Calculated properties

| crystal | symmetry | system | method | remark | result |
|---|---|---|---|---|---|
| Cu$_{12}$Si$_{5}$ | R32, #155 | - | PET-OMat-S (machine-learned potential) | - | lowest optical phonon frequency at Γ (imaginary shown as negative) 43.43 cm^-1 |
| BiNb$_{2}$SbTi$_{2}$ | I4mm, #107 | - | DFT-r2SCAN | - | lowest optical phonon frequency at Γ (imaginary shown as negative) 84.32 cm^-1 |
| AsGa$_{2}$P | P$\bar{4}$m2, #115 | - | GFN1-xTB (tight binding) | - | lowest optical phonon frequency at Γ (imaginary shown as negative) 59.28 cm^-1 |
| NbRb$_{3}$SeTe$_{3}$ | R3m, #160 | - | PET-OMat-S (machine-learned potential) | - | lowest optical phonon frequency at Γ (imaginary shown as negative) 31.28 cm^-1 |
| MoTaW$_{6}$ | P4/mmm, #123 | - | EAM (force field) | - | lowest optical phonon frequency at Γ (imaginary shown as negative) 124.7 cm^-1 |
| MoN$_{2}$Ta | Pmma, #51 | - | DFT-HSE06 | - | lowest optical phonon frequency at Γ (imaginary shown as negative) 144.6 cm^-1 |
| HfMoSi$_{4}$Zr$_{2}$ | Pmmm, #47 | - | DFT-HSE06 | - | lowest optical phonon frequency at Γ (imaginary shown as negative) -94.29 cm^-1 |
| Ag$_{6}$Rh | I4/mmm, #139 | - | PET-OMat-S (machine-learned potential) | - | lowest optical phonon frequency at Γ (imaginary shown as negative) 42.79 cm^-1 |
| SrSc2InGe | I4mm | - | PET-OMAD-S (machine-learned potential) | - | lowest optical phonon frequency at Γ (imaginary shown as negative) 88.92 cm^-1 |
| Ir$_{2}$Ta$_{3}$V | Fmm2, #42 | - | PET-OMat-S (machine-learned potential) | - | lowest optical phonon frequency at Γ (imaginary shown as negative) 53.00 cm^-1 |
| As$_{2}$Se$_{3}$ | - | two-dimensional crystal, both in-plane lattice constants changed by +2.4% | MACE-MPA-0 (machine-learned potential) | - | lowest optical phonon frequency at Γ (imaginary shown as negative) 32.30 cm^-1 |
| AlGaN$_{2}$Ti$_{4}$ | P$\bar{6}$m2, #187 | - | PET-OMat-S (machine-learned potential) | - | lowest optical phonon frequency at Γ (imaginary shown as negative) 100.6 cm^-1 |
| Co2Al3 | I4/mmm | - | PET-OMat-S (machine-learned potential) | - | lowest optical phonon frequency at Γ (imaginary shown as negative) 168.5 cm^-1 |
| Al$_{5}$CoCu | R3m, #160 | - | PET-OMat-S (machine-learned potential) | - | lowest optical phonon frequency at Γ (imaginary shown as negative) 61.78 cm^-1 |
| Cr$_{2}$Ge$_{2}$Y | I4/mmm, #139 | - | PET-OMat-S (machine-learned potential) | - | lowest optical phonon frequency at Γ (imaginary shown as negative) -110.1 cm^-1 |
| Hf$_{2}$O$_{8}$SiTi | Cmm2, #35 | (001) biaxial strain, ε$_{∥}$ = -3%, ε$_{⊥}$ = 0 | DFT-PBEsol | - | lowest optical phonon frequency at Γ (imaginary shown as negative) -91.52 cm^-1; orientationally averaged electronic relative permittivity ε$_{r}$,∞ 5.239; directionally averaged long-wavelength refractive index 2.289 |
| MoSi$_{4}$W$_{2}$Zr | C2/m, #12 | - | MACE-MPA-0 (machine-learned potential) | doubtful: it relaxed to a cell whose proportions differ from the given one's by over 8% | lowest optical phonon frequency at Γ (imaginary shown as negative) -127.6 cm^-1 |
| C$_{6}$H$_{3}$I$_{3}$ | P2$_{1}$2$_{1}$2$_{1}$, #19 | under 4.5 GPa | HSE06+D3 | - | lowest optical phonon frequency at Γ (imaginary shown as negative) 32.40 cm^-1 |
| BiScTa | I4/mmm, #139 | - | PET-OMAD-S (machine-learned potential) | - | lowest optical phonon frequency at Γ (imaginary shown as negative) 70.60 cm^-1 |
| Al$_{3}$Sc$_{5}$ | P4/mmm, #123 | - | MACE-MPA-0 (machine-learned potential) | - | lowest optical phonon frequency at Γ (imaginary shown as negative) 82.76 cm^-1 |
| Au$_{2}$CsRbSSe | Amm2, #38 | - | PET-MAD-S 1.6+D3(BJ) (machine-learned potential) | - | lowest optical phonon frequency at Γ (imaginary shown as negative) 30.03 cm^-1 |
| orthorhombic AlBi4In4P | Imm2 | - | PET-OMAD-S (machine-learned potential) | - | lowest optical phonon frequency at Γ (imaginary shown as negative) 18.29 cm^-1 |
| PS$_{2}$ScSe$_{2}$ | P1, #1 | - | PET-OMat-S (machine-learned potential) | - | lowest optical phonon frequency at Γ (imaginary shown as negative) 44.50 cm^-1 |
| BeFe$_{2}$Si | P4/mmm, #123 | - | DFT-PBEsol | doubtful: differences from other cells or methods may come from unequal k-meshes, smearings or other settings | lowest optical phonon frequency at Γ (imaginary shown as negative) 219.7 cm^-1 |
| Hf$_{4}$S$_{9}$SeSn | P3m1, #156 | - | SevenNet-l3i5+D3(BJ) (machine-learned potential) | - | lowest optical phonon frequency at Γ (imaginary shown as negative) 15.56 cm^-1 |
| tetragonal Al5PdTb | P4/mmm | - | DFT-PBEsol | - | lowest optical phonon frequency at Γ (imaginary shown as negative) 128.7 cm^-1 |
| Fe$_{2}$Y | Fd$\bar{3}$m, #227 | - | PET-OMat-S (machine-learned potential) | - | lowest optical phonon frequency at Γ (imaginary shown as negative) 139.6 cm^-1 |
| GaMgSSb | R3m, #160 | - | PET-OMat-S (machine-learned potential) | - | lowest optical phonon frequency at Γ (imaginary shown as negative) 63.73 cm^-1 |
| Co$_{3}$FeN | Pm$\bar{3}$m, #221 | - | PET-OMat-S (machine-learned potential) | - | lowest optical phonon frequency at Γ (imaginary shown as negative) 113.0 cm^-1 |
| ZrFeNi6 | P4/mmm | - | DFT-PBEsol | - | lowest optical phonon frequency at Γ (imaginary shown as negative) 142.8 cm^-1 |
| C8H32N4O16P4 | I-4 | at 1 GPa | rVV10 | - | lowest optical phonon frequency at Γ (imaginary shown as negative) 51.79 cm^-1 |
| AlCuMg$_{2}$S$_{4}$ | I$\bar{4}$2m, #121 | - | MACE-MPA-0 (machine-learned potential) | - | lowest optical phonon frequency at Γ (imaginary shown as negative) 81.71 cm^-1 |